Relaxed structures from a DFT study of interstitial O near the interface of SiO2 on the polar faces of 4H-SiC

They can include metastable forms and reference structures, such as a clean host or a free molecule. Learned potentials proposed many of the starting structures, and made any amorphous part.

A periodic cell (C91H8O64Si120, charge +2), relaxed in HSE06:
283
Lattice="11.0972 0 0 -0.4268 11.089 0 -0.8096 0.6209 25.9901" pbc="T T T"
O 5.251 9.021 0.281
C 4.05 4.622 0.502
C 5.425 10.31 0.533
C 4.928 1.711 0.646
C 3.106 7.544 0.631
C 7.998 1.104 0.729
C 0.943 5.274 0.718
C 6.167 6.736 0.709
C 8.237 9.031 0.712
C 10.861 0.091 0.778
C 1.889 2.362 0.77
C 10.027 3.043 0.798
C 7.056 3.866 0.779
C 9.183 6.064 0.8
C 0.179 8.277 0.809
C 2.353 10.536 0.772
Si 3.608 2.925 1.249
Si 2.713 5.795 1.185
Si 5.741 5.05 1.304
Si 4.815 7.81 1.325
Si 7.183 10.42 1.35
Si 4.417 0.093 1.408
Si 1.47 0.644 1.394
Si 6.6 2.196 1.373
Si 0.609 3.56 1.404
Si 8.746 4.317 1.395
Si -0.233 6.573 1.442
Si 7.838 7.295 1.353
Si 1.894 8.791 1.36
Si 9.981 9.481 1.389
Si 9.697 1.371 1.525
C 2.745 5.822 3.131
C 6.598 2.144 3.248
C 3.617 2.89 3.174
C 5.726 5.086 3.202
C 7.875 7.303 3.231
C 4.879 8.072 3.171
C 1.904 8.79 3.237
C 7.041 10.312 3.212
C 1.472 0.653 3.268
C 9.606 1.375 3.345
C 0.622 3.596 3.275
C 8.74 4.345 3.265
C -0.222 6.558 3.292
C 9.998 9.506 3.266
C 4.043 11.038 3.252
Si 2.339 4.114 3.844
Si 4.445 6.317 3.825
Si 6.598 8.554 3.825
Si 6.176 0.433 3.883
Si 3.178 1.18 3.88
Si 0.22 1.887 3.94
Si 8.302 2.629 3.902
Si 5.306 3.375 3.863
Si 10.445 4.835 3.901
Si 7.437 5.579 3.859
Si 1.494 7.057 3.86
Si 9.581 7.788 3.895
Si 3.602 9.298 3.854
Si 0.62 10.012 3.891
Si 8.746 10.741 3.927
C 2.345 4.115 5.744
C 7.442 5.585 5.744
C 4.455 6.338 5.72
C 1.495 7.063 5.748
C 6.588 8.557 5.721
C 3.612 9.295 5.745
C 6.172 0.409 5.76
C 3.185 1.164 5.768
C 0.204 1.887 5.803
C 8.299 2.623 5.775
C 5.312 3.369 5.753
C 10.444 4.839 5.774
C 9.585 7.797 5.771
C 0.623 10.019 5.777
C 8.728 10.746 5.79
Si 1.483 0.656 6.415
Si 9.58 1.388 6.399
Si 6.587 2.129 6.389
Si 3.614 2.884 6.402
Si 0.64 3.621 6.393
Si 8.729 4.353 6.379
Si 5.731 5.102 6.364
Si 2.763 5.836 6.388
Si -0.215 6.569 6.376
Si 7.863 7.318 6.361
Si 4.886 8.06 6.37
Si 1.912 8.787 6.39
Si 10.015 9.517 6.408
Si 7.015 10.266 6.401
Si 4.039 11.015 6.396
C 5.725 5.108 8.241
C -0.21 6.577 8.246
C 7.861 7.329 8.232
C 1.48 0.664 8.296
C 9.578 1.386 8.263
C 6.581 2.12 8.263
C 3.614 2.879 8.291
C 0.646 3.623 8.264
C 8.731 4.353 8.251
C 2.762 5.837 8.279
C 4.887 8.06 8.259
C 1.91 8.792 8.275
C 10.012 9.53 8.283
C 7.014 10.273 8.285
C 4.036 11.014 8.286
Si 6.991 3.852 8.839
Si 9.164 6.112 8.826
Si 7.875 0.91 8.924
Si 4.884 1.644 8.949
Si 1.912 2.395 8.935
Si 10.04 3.101 8.858
Si 4.035 4.602 8.925
Si 1.055 5.341 8.918
Si 6.165 6.826 8.89
Si 3.192 7.56 8.92
Si 0.203 8.294 8.905
Si 8.298 9.039 8.908
Si 5.31 9.776 8.926
Si 2.335 10.515 8.921
Si -0.661 11.259 8.916
C 10.054 3.09 10.715
C 6.98 3.845 10.684
C 9.162 6.121 10.669
C 7.878 0.92 10.825
C 1.908 2.408 10.831
C 4.038 4.606 10.823
C 1.053 5.34 10.819
C 6.165 6.829 10.781
C 3.194 7.566 10.819
C 0.194 8.292 10.788
C 8.294 9.042 10.795
C 5.308 9.781 10.823
C 2.328 10.521 10.802
C -0.669 11.272 10.799
C 4.879 1.647 10.869
Si 8.725 4.359 11.095
Si 1.47 0.675 11.415
Si 5.768 5.095 11.395
Si -0.261 6.561 11.404
Si 7.878 7.3 11.393
Si 1.894 8.799 11.426
Si 10.01 9.541 11.402
Si 7.017 10.279 11.447
Si 9.584 1.425 11.467
Si 6.603 2.164 11.461
Si 3.599 2.902 11.512
Si 0.602 3.623 11.469
Si 2.762 5.844 11.462
Si 4.898 8.061 11.472
Si 4.02 10.997 11.49
C 8.745 4.328 12.816
C 1.477 0.675 13.263
C 5.821 5.078 13.266
C -0.285 6.528 13.297
C 7.902 7.263 13.28
C 1.877 8.793 13.292
C 10.017 9.553 13.263
C 7.02 10.276 13.327
C 9.583 1.448 13.428
C 6.621 2.175 13.383
C 0.565 3.624 13.407
C 2.786 5.857 13.357
C 4.92 8.053 13.403
C 4.019 10.975 13.403
C 3.583 2.92 13.463
Si 7.637 5.434 13.798
Si 8.354 2.88 13.883
Si 10.192 4.791 13.852
Si 4.555 6.297 13.929
Si 1.419 7.07 13.902
Si 9.594 7.812 13.854
Si 0.616 10.045 13.891
Si 8.727 10.772 13.935
Si 6.167 0.428 13.976
Si 3.16 1.146 13.97
Si 0.225 1.872 13.999
Si 5.348 3.416 13.971
Si 6.663 8.525 13.967
Si 3.552 9.213 14.045
Si 2.244 4.198 14.052
C 8.717 4.408 15.133
H 1.256 7.141 15.348
O 4.797 6.163 15.548
O 9.536 7.944 15.478
O 0.664 10.217 15.528
O 6.059 0.442 15.585
O 2.949 1.023 15.593
O 0.43 1.662 15.648
O 5.516 3.637 15.592
O 6.992 8.561 15.589
O 8.735 10.512 15.558
O 1.978 4.492 15.656
O 3.317 8.936 15.651
Si 8.485 9.005 16.134
Si 1.524 0.545 16.225
H 8.698 4.452 16.217
Si 5.18 4.918 16.527
H 10.412 1.809 17.088
Si 2.388 5.142 17.097
O 2.434 6.755 17.081
Si 3.06 8.253 17.122
Si 6.216 0.764 17.151
O 7.456 1.78 17.307
O 3.866 4.571 17.394
O 4.886 1.496 17.729
O 6.259 5.289 17.658
O 8.742 8.961 17.697
O 4.513 8.207 17.805
O 1.211 11.502 17.821
O 10.024 1.58 17.94
O 6.046 10.423 17.875
O 2.054 9.103 18.058
O 1.492 4.596 18.323
Si 8.608 2.183 18.366
O 8.703 3.805 18.486
O 8.938 6.5 18.705
Si 5.559 9.084 18.652
Si 8.371 8.001 18.939
Si 1.458 10.326 18.937
O 6.762 8.084 19.041
Si 4.544 2.239 19.132
O 2.983 2.619 19.272
Si 5.869 5.055 19.257
O 5.469 3.505 19.422
Si 8.686 5.091 19.473
Si 1.877 3.721 19.646
H 4.822 5.957 19.726
O 0.049 10.032 19.657
O 8.179 1.492 19.765
O 4.853 9.566 20.01
O 7.217 5.242 20.133
O 0.528 3.014 20.194
O 2.493 10.668 20.154
O 4.953 1.173 20.265
O 9.021 8.614 20.27
O 9.783 4.864 20.63
Si 4.038 10.784 20.657
Si 10.067 9.709 20.81
O 2.425 4.678 20.867
Si 8.674 1.196 21.261
Si -0.518 3.616 21.281
O 9.233 11 21.316
O 9.539 2.483 21.745
O 1.037 6.725 21.747
O -0.272 9.034 22.077
O 7.341 0.984 22.183
Si 1.64 5.273 22.154
O 4.481 10.735 22.221
O 0.403 4.245 22.484
Si 0.162 7.647 22.741
Si 5.622 11.562 23.022
O 9.949 6.786 23.204
O 2.512 5.544 23.499
O 5.267 1.608 23.865
O 8.838 4.448 24.128
O 1.081 7.921 24.056
O 4.019 3.692 24.174
O 6.183 10.655 24.229
O 9.779 2.004 24.341
O 5.113 5.914 24.322
O 3.865 8 24.254
O 6.639 8.232 24.328
O 2.646 1.528 24.376
O 2.412 10.058 24.37
O 8.713 10.344 24.381
O 0.016 11.2 24.374
Si 9.586 5.876 24.469
Si 3.66 5.179 24.573
Si 4.066 2.219 24.727
Si 5.297 7.449 24.819
Si 2.414 8.493 24.755
Si 7.284 9.67 24.827
Si 1.527 11.27 24.907
Si 9.645 11.594 24.896
Si 8.835 3.112 25.053
O -0.111 5.654 25.307
O 7.483 2.124 25.379
O 8.549 6.755 25.364
H 4.803 11.432 25.578
H 0.999 2.999 25.666
H 6.257 4.483 25.675
H -0.648 8.851 25.705

A periodic cell (C182H16O127Si240, charge +1, net moment 1 μB), relaxed in HSE06:
565
Lattice="10.6704 11.089 0 -11.524 11.089 0 -0.8096 0.6209 25.9901" pbc="T T T"
O 5.276 9.029 0.296
C 4.057 4.591 0.51
C 5.411 10.323 0.532
C 3.624 15.757 0.506
C 3.121 7.543 0.635
C 2.732 18.719 0.637
C 0.952 5.278 0.729
C 6.167 6.725 0.714
C -4.941 6.874 0.711
C -2.813 9.025 0.708
C 8.226 9.042 0.719
C -3.544 12.107 0.737
C 7.554 12.221 0.744
C -6.589 12.699 0.658
C 4.497 12.827 0.651
C 0.538 16.387 0.733
C 1.882 2.365 0.777
C -1.075 3.059 0.802
C -4.057 3.927 0.786
C -1.906 6.075 0.812
C 0.195 8.288 0.813
C -5.789 9.811 0.789
C -8.786 10.551 0.773
C 2.357 10.551 0.776
C -0.654 11.193 0.777
C 10.414 11.196 0.783
C 1.467 13.472 0.771
C -1.503 14.129 0.801
C -4.476 14.917 0.787
C -2.348 17.147 0.808
C -0.259 19.372 0.814
Si 2.726 5.785 1.183
Si -7.897 13.955 1.245
Si 3.183 14.048 1.249
Si 2.314 16.957 1.183
Si 4.822 7.806 1.335
Si -6.226 8.088 1.341
Si -4.057 10.311 1.279
Si -5.779 16.117 1.309
Si 5.304 16.242 1.301
Si 0.612 3.568 1.406
Si -2.353 4.337 1.403
Si -0.221 6.583 1.445
Si -3.241 7.324 1.356
Si 1.906 8.799 1.361
Si -1.108 9.494 1.386
Si 7.178 10.441 1.356
Si -7.064 11.028 1.373
Si 3.99 11.203 1.411
Si -10.064 11.739 1.398
Si 1.041 11.75 1.392
Si -4.919 13.22 1.362
Si 6.163 13.328 1.375
Si 0.178 14.666 1.398
Si -2.785 15.389 1.397
Si -0.662 17.665 1.446
Si -3.688 18.384 1.358
Si 1.459 19.904 1.357
Si -1.548 20.581 1.393
Si -1.42 1.388 1.528
Si -1.882 12.442 1.509
C 2.75 5.824 3.131
C 2.319 16.934 3.132
C -3.219 7.317 3.237
C -6.222 8.07 3.223
C 4.882 8.076 3.175
C 1.91 8.799 3.238
C -4.06 10.304 3.196
C 7.035 10.324 3.214
C -7.064 11.026 3.25
C -4.928 13.222 3.245
C 6.168 13.254 3.248
C -7.904 13.971 3.171
C 3.19 13.999 3.173
C -5.797 16.173 3.205
C 5.299 16.206 3.2
C -3.652 18.398 3.234
C 1.473 19.889 3.241
C 0.621 3.603 3.277
C -2.358 4.359 3.27
C -0.217 6.568 3.295
C -1.093 9.517 3.265
C 4.043 11.051 3.253
C -10.059 11.749 3.273
C 1.049 11.755 3.267
C -1.918 12.469 3.341
C 9.176 12.478 3.349
C 0.192 14.694 3.272
C -2.789 15.436 3.267
C -0.653 17.655 3.296
C -1.531 20.605 3.269
Si 2.345 4.109 3.837
Si 4.447 6.315 3.826
Si -4.506 8.568 3.841
Si 6.598 8.562 3.828
Si 1.908 15.222 3.835
Si 4.017 17.433 3.832
Si 0.218 1.893 3.94
Si -0.648 4.843 3.903
Si -3.66 5.598 3.861
Si 1.499 7.062 3.858
Si -1.514 7.801 3.894
Si -7.493 9.301 3.874
Si 3.604 9.308 3.854
Si 0.619 10.023 3.887
Si -2.37 10.743 3.906
Si 8.743 10.752 3.927
Si -5.352 11.504 3.871
Si 5.746 11.539 3.882
Si -8.338 12.256 3.868
Si 2.75 12.284 3.876
Si -0.217 12.981 3.929
Si -3.225 13.711 3.897
Si 7.875 13.732 3.905
Si -6.215 14.452 3.857
Si 4.878 14.49 3.857
Si -1.082 15.927 3.9
Si -4.088 16.668 3.86
Si 1.066 18.158 3.86
Si -1.945 18.884 3.896
Si 0.192 21.108 3.893
C 2.346 4.12 5.74
C -3.655 5.595 5.748
C 4.455 6.343 5.72
C 1.497 7.07 5.747
C -4.508 8.562 5.737
C 6.587 8.565 5.723
C 3.613 9.304 5.745
C -6.212 14.461 5.75
C 4.885 14.472 5.749
C 1.915 15.215 5.739
C -4.083 16.68 5.745
C 4.025 17.431 5.731
C 0.202 1.894 5.805
C -0.652 4.847 5.775
C -1.511 7.805 5.772
C -7.492 9.3 5.764
C 0.624 10.027 5.775
C -2.373 10.75 5.782
C 8.725 10.754 5.791
C -5.355 11.499 5.758
C 5.745 11.51 5.759
C -8.341 12.256 5.765
C 2.758 12.264 5.766
C -0.225 12.983 5.798
C -3.228 13.715 5.773
C 7.871 13.722 5.777
C -1.083 15.935 5.773
C 1.064 18.16 5.751
C -1.943 18.893 5.772
C 0.192 21.114 5.781
Si 0.642 3.627 6.39
Si -2.368 4.363 6.38
Si 2.763 5.84 6.385
Si -0.214 6.577 6.375
Si -3.232 7.327 6.366
Si -6.213 8.065 6.376
Si 4.885 8.066 6.369
Si 1.91 8.796 6.388
Si -1.086 9.529 6.402
Si -4.082 10.273 6.401
Si 7.014 10.276 6.4
Si -7.06 11.02 6.397
Si 4.037 11.026 6.393
Si -10.041 11.752 6.413
Si 1.054 11.756 6.41
Si -1.945 12.48 6.389
Si 9.153 12.486 6.397
Si -4.938 13.218 6.383
Si 6.159 13.232 6.387
Si -7.91 13.974 6.396
Si 3.185 13.985 6.396
Si 0.213 14.715 6.386
Si -2.797 15.444 6.376
Si -5.794 16.193 6.361
Si 5.302 16.203 6.366
Si 2.335 16.933 6.389
Si -0.644 17.663 6.375
Si -3.662 18.412 6.362
Si 1.48 19.883 6.396
Si -1.512 20.615 6.409
C -0.209 6.582 8.246
C -3.234 7.333 8.237
C -2.794 15.445 8.249
C -5.799 16.2 8.239
C 5.3 16.202 8.244
C -0.639 17.67 8.246
C -3.664 18.422 8.233
C 0.646 3.628 8.261
C -2.365 4.358 8.251
C 2.762 5.841 8.277
C -6.21 8.064 8.266
C 4.887 8.064 8.258
C -9.19 8.796 8.281
C 1.911 8.797 8.274
C -1.084 9.535 8.282
C -4.082 10.279 8.288
C 7.013 10.279 8.285
C -7.062 11.019 8.289
C 4.035 11.021 8.284
C -10.044 11.758 8.296
C 1.054 11.759 8.292
C -1.947 12.479 8.257
C 9.15 12.48 8.261
C -4.943 13.213 8.261
C 6.154 13.216 8.262
C -7.91 13.972 8.288
C 3.187 13.975 8.287
C 0.218 14.717 8.259
C 2.332 16.931 8.281
C -1.513 20.623 8.285
Si -1.933 6.117 8.827
Si -4.533 14.945 8.835
Si 6.565 14.949 8.839
Si -2.362 17.203 8.824
Si -1.056 3.106 8.854
Si 1.055 5.346 8.913
Si -4.932 6.833 8.891
Si -7.907 7.566 8.92
Si 3.19 7.565 8.915
Si 0.201 8.301 8.901
Si -2.799 9.046 8.905
Si -5.788 9.783 8.925
Si 5.308 9.783 8.922
Si -8.764 10.521 8.92
Si 2.333 10.523 8.916
Si -11.76 11.265 8.913
Si -0.663 11.266 8.909
Si -3.649 12.005 8.918
Si 7.448 12.007 8.92
Si -6.64 12.738 8.944
Si 4.456 12.741 8.943
Si -9.613 13.489 8.93
Si 1.483 13.491 8.927
Si -1.483 14.193 8.85
Si -7.49 15.695 8.919
Si 3.608 15.699 8.921
Si 0.626 16.435 8.914
Si -5.36 17.919 8.887
Si -0.228 19.388 8.905
Si -3.228 20.134 8.905
C -1.043 3.093 10.709
C -1.933 6.122 10.671
C -1.471 14.182 10.706
C -4.542 14.937 10.682
C 6.557 14.937 10.684
C -2.362 17.21 10.668
C 1.053 5.343 10.817
C -4.93 6.831 10.783
C -7.903 7.568 10.82
C 3.194 7.568 10.816
C 0.196 8.295 10.787
C -2.801 9.045 10.795
C -5.787 9.784 10.825
C 5.309 9.784 10.822
C -8.769 10.524 10.804
C 2.329 10.524 10.8
C -11.765 11.274 10.799
C -0.667 11.275 10.796
C -3.645 12.012 10.824
C 7.451 12.012 10.824
C -9.615 13.498 10.83
C 1.482 13.499 10.828
C -7.485 15.697 10.821
C 3.612 15.699 10.822
C 0.625 16.432 10.818
C -5.359 17.919 10.78
C -0.233 19.384 10.79
C -3.229 20.134 10.794
C -6.644 12.739 10.868
C 4.453 12.739 10.866
Si -2.364 4.355 11.091
Si -2.792 15.443 11.089
Si -5.325 5.094 11.388
Si -0.257 6.562 11.396
Si -3.214 7.3 11.387
Si -9.2 8.799 11.419
Si 1.898 8.8 11.417
Si -1.083 9.543 11.393
Si -4.077 10.28 11.439
Si 7.019 10.28 11.439
Si -10.051 11.764 11.409
Si 1.045 11.765 11.406
Si -5.753 16.182 11.387
Si -0.685 17.65 11.396
Si -3.643 18.388 11.386
Si -1.511 20.631 11.395
Si -1.51 1.426 11.455
Si 0.604 3.622 11.458
Si 2.765 5.844 11.453
Si -6.196 8.061 11.465
Si 4.901 8.06 11.463
Si -7.075 10.998 11.482
Si 4.022 10.998 11.48
Si -1.937 12.515 11.453
Si -4.918 13.254 11.45
Si 6.179 13.254 11.451
Si -7.923 13.99 11.502
Si 3.174 13.991 11.501
Si 0.176 14.711 11.456
Si 2.337 16.933 11.454
C -2.358 4.339 12.813
C -2.785 15.427 12.811
C -5.28 5.083 13.265
C -0.285 6.532 13.294
C -3.196 7.269 13.279
C -9.22 8.796 13.29
C 1.878 8.796 13.288
C -1.081 9.558 13.259
C -4.078 10.281 13.324
C 7.019 10.281 13.324
C -10.048 11.767 13.262
C 1.049 11.767 13.259
C -5.706 16.171 13.263
C -0.714 17.62 13.294
C -3.624 18.358 13.278
C -1.509 20.646 13.261
C -1.515 1.453 13.427
C 0.563 3.627 13.406
C 2.785 5.86 13.353
C -6.178 8.056 13.403
C 4.919 8.056 13.4
C -7.078 10.981 13.402
C 4.019 10.98 13.399
C -1.942 12.542 13.423
C -4.903 13.268 13.378
C 6.194 13.268 13.38
C 0.136 14.716 13.405
C 2.357 16.948 13.354
C -7.942 14.012 13.46
C 3.155 14.012 13.458
Si -0.904 4.793 13.841
Si -3.459 5.437 13.788
Si -1.502 7.815 13.842
Si -1.332 15.881 13.84
Si -3.886 16.525 13.787
Si -1.93 18.903 13.843
Si -2.742 2.882 13.871
Si -6.543 6.299 13.917
Si 4.555 6.299 13.918
Si 1.421 7.072 13.891
Si -10.481 10.046 13.882
Si 0.617 10.047 13.878
Si -2.368 10.776 13.923
Si 8.728 10.775 13.925
Si -3.169 13.971 13.869
Si 0.993 18.161 13.891
Si 0.224 1.874 13.989
Si 2.245 4.198 14.039
Si -4.433 8.527 13.957
Si 6.663 8.527 13.956
Si -7.543 9.216 14.032
Si 3.554 9.216 14.031
Si -5.355 11.52 13.964
Si 5.741 11.52 13.963
Si -8.363 12.237 13.961
Si 2.733 12.237 13.958
Si -0.204 12.963 13.986
Si -6.175 14.505 13.958
Si 4.921 14.506 13.958
Si 1.818 15.287 14.038
C -2.378 4.408 15.128
C -2.805 15.496 15.127
H 1.262 7.144 15.338
H 0.831 18.231 15.338
O -6.307 6.165 15.544
O 4.794 6.164 15.545
O -1.558 7.947 15.471
O -10.43 10.215 15.525
O 0.667 10.216 15.521
O -1.988 19.033 15.472
O 0.428 1.659 15.648
O -4.104 8.564 15.585
O 6.99 8.563 15.585
O -7.777 8.943 15.648
O 3.324 8.94 15.647
O -2.361 10.516 15.552
O 8.733 10.513 15.554
O -5.46 11.539 15.579
O 5.633 11.532 15.578
O -8.573 12.116 15.589
O 2.521 12.118 15.586
O -0.004 12.749 15.645
O -6.011 14.722 15.586
O 5.083 14.723 15.586
O 1.987 4.491 15.652
O 1.561 15.577 15.652
Si -2.609 9.007 16.119
Si -3.039 20.093 16.12
H -2.394 4.45 16.213
Si -9.997 11.632 16.215
Si 1.096 11.636 16.209
H -2.822 15.536 16.212
Si -6.342 16.006 16.514
Si 4.753 16.008 16.513
H -0.695 1.779 17.066
Si 2.396 5.141 17.088
O 2.44 6.755 17.085
Si -8.03 8.251 17.108
Si 3.067 8.253 17.109
Si -5.307 11.844 17.143
Si 5.784 11.855 17.139
H -1.13 12.866 17.087
Si 1.966 16.231 17.087
O 2.009 17.844 17.079
O -4.077 12.87 17.326
O 7.02 12.874 17.31
O -7.65 15.662 17.395
O 3.445 15.666 17.398
O -4.833 5.286 17.646
O -2.347 8.957 17.686
O -6.641 12.556 17.742
O 4.454 12.585 17.724
O -5.262 16.37 17.651
O -2.781 20.041 17.688
O -6.575 8.195 17.791
O 4.517 8.208 17.805
O -9.879 11.494 17.816
O 1.212 11.502 17.81
O -1.079 1.567 17.926
O -5.036 10.412 17.859
O 6.043 10.429 17.874
O -1.509 12.652 17.948
O -9.029 9.098 18.06
O 2.062 9.103 18.053
O 1.503 4.596 18.321
O 1.071 15.691 18.32
Si -2.922 13.258 18.384
Si 8.181 13.263 18.361
O -2.386 3.796 18.491
O -2.82 14.88 18.509
Si -5.528 9.075 18.632
Si 5.562 9.088 18.648
O -2.15 6.493 18.698
O -2.591 17.581 18.713
Si -2.715 7.996 18.925
Si -9.625 10.322 18.935
Si 1.462 10.328 18.924
Si -3.148 19.088 18.934
O -4.325 8.075 19.029
O -4.758 19.18 19.045
Si -6.978 13.31 19.138
Si 4.116 13.331 19.124
Si -5.224 5.056 19.241
Si -5.66 16.132 19.244
O -8.539 13.697 19.27
O 2.555 13.714 19.273
O -6.053 14.579 19.413
O 5.044 14.595 19.415
Si -2.405 5.086 19.469
Si -2.844 16.172 19.485
Si 1.882 3.715 19.641
Si 1.45 14.819 19.645
H -6.269 5.959 19.714
O 0.058 10.027 19.65
H -6.711 17.03 19.714
O -0.362 21.118 19.662
O -3.35 12.564 19.782
O 7.756 12.569 19.76
O -6.235 9.561 19.986
O 4.857 9.571 20.008
O -3.878 5.241 20.121
O 2.497 10.675 20.143
O -4.319 16.326 20.131
O 0.527 3.013 20.181
O -8.588 10.659 20.155
O 0.099 14.115 20.189
O -2.064 8.604 20.257
O -6.571 12.257 20.284
O 4.528 12.267 20.257
O -2.488 19.698 20.261
O -1.313 4.862 20.631
O -1.754 15.949 20.649
Si -7.041 10.768 20.663
Si 4.041 10.79 20.653
Si -1.017 9.696 20.806
Si -1.444 20.791 20.813
O 2.433 4.659 20.869
O 2 15.771 20.868
Si -0.515 3.61 21.277
O -1.853 10.985 21.313
O 9.236 10.992 21.309
Si -2.849 12.264 21.279
Si 8.248 12.275 21.259
Si -0.946 14.701 21.29
O -1.556 2.476 21.732
O -1.978 13.556 21.742
O 1.06 6.701 21.764
O 0.61 17.811 21.751
O -0.251 9.012 22.061
O -0.691 20.118 22.082
Si 1.656 5.245 22.168
O -6.574 10.68 22.215
O 4.478 10.745 22.216
O -4.172 12.036 22.209
O 6.913 12.067 22.177
Si 1.218 16.363 22.162
O 0.409 4.225 22.48
O -0.015 15.328 22.484
Si 0.181 7.632 22.749
Si -0.247 18.737 22.762
Si 5.617 11.572 23.027
Si -5.467 11.522 23.059
O -1.135 6.782 23.208
O -1.557 17.881 23.225
O 2.533 5.484 23.509
O 2.092 16.641 23.5
O -6.298 12.633 23.859
O 4.835 12.718 23.851
O -2.266 4.462 24.127
O 1.104 7.918 24.054
O -2.683 15.537 24.129
O 0.703 19.02 24.051
O 6.169 10.663 24.232
O -7.426 14.755 24.225
O 3.624 14.816 24.195
O -1.345 2.02 24.338
O -6.023 5.996 24.329
O 3.875 8.018 24.253
O -7.171 8.179 24.29
O -4.418 8.242 24.302
O -4.915 10.643 24.287
O -1.737 13.111 24.342
O -6.412 17.009 24.318
O -4.889 19.331 24.334
O -8.717 10.115 24.351
O 2.411 10.067 24.379
O -2.367 10.368 24.36
O -11.109 11.23 24.361
O 0.028 11.225 24.368
O 2.235 12.633 24.375
O -8.911 12.66 24.388
O -2.83 21.452 24.382
Si -1.506 5.881 24.483
Si -1.932 16.959 24.487
Si -7.84 16.233 24.599
Si 3.23 16.297 24.6
Si 3.648 13.335 24.74
Si 5.298 7.448 24.828
Si -5.781 7.52 24.834
Si 2.425 8.502 24.768
Si -8.668 8.561 24.775
Si -3.771 9.67 24.842
Si 7.274 9.68 24.839
Si -7.45 13.267 24.762
Si -9.607 11.311 24.921
Si 1.533 11.289 24.916
Si -1.443 11.617 24.904
Si 9.623 11.615 24.907
Si -2.274 3.131 25.066
Si -2.711 14.195 25.066
O -0.105 5.653 25.31
O -0.527 16.754 25.314
O -2.537 6.767 25.371
O -4.053 13.205 25.356
O 7.037 13.244 25.383
O -2.976 17.843 25.368
H 4.802 11.438 25.577
H 0.993 2.997 25.672
H -4.84 4.529 25.682
H -0.634 8.862 25.709
H -6.63 10.444 25.687
H 0.572 14.105 25.667
H -5.268 15.539 25.683
H -1.084 19.948 25.71
